Simulation summary

[r2SCAN] orthorhombic Ba1 Ca1 Si1 (space group No. 62) (remark: without LO-TO splitting): highest-frequency Γ mode without LO–TO splitting = 230 1/cm
[r2SCAN] hexagonal Ca1 Li1 P1 (space group No. 189): hole eff. mass (directional harmonic avg.) = 0.367 m_e
[HISS] tetragonal As4 Cd1 W1 Zn2 (space group No. 121): mean atomic volume = 24.0 Å^3/atom
[HSE06] tetragonal Hf1 Mg1 Zn1 (space group No. 129): electronic DOS in a window of about ±0.2 eV centered on the Fermi energy = 0.460 states/eV per atom
[HSE06] trigonal Ge1 Mg1 Se2 (space group No. 164): computed Eg^dir = 1.367 eV
[HSE12+SOC] trigonal Lu2 O3 (space group No. 164), pressure: 8 GPa: computed band gap = 6.33 eV [measured: Lu2 O3 (Ia-3) at ambient pressure: band gap = 5.5 eV]
[MACE-MPA-0 (machine-learned potential)] orthorhombic La1 Mg1 Zn2 (space group No. 38) (remark: doubtful: it relaxed to a cell whose proportions differ from the given one's by over 8%): formation energy = -0.21 eV/atom
[HLE16] monoclinic Al2 Cu3 O6 Sc1 (space group No. 12) (remark: doubtful): hole eff. mass (directional harmonic avg.) = 2.765 m_e
[r2SCAN] tetragonal In2 S2 Se1 (space group No. 109): conduction-band effective mass = 0.28 m_e
[PBEsol] monoclinic Bi1 Ga1 O3 (space group No. 8), pressure: 3 GPa: computed band gap = 1.97 eV
[optB88-vdW] hexagonal Ir2 Si3 Ti3 (space group No. 189): computed band gap = 0.00 eV
[optB86b-vdW] tetragonal As2 Co1 La1 Ni1 (space group No. 119), -3% strain along [001], no Poisson relaxation: magnetic moment = 0.09 μB/atom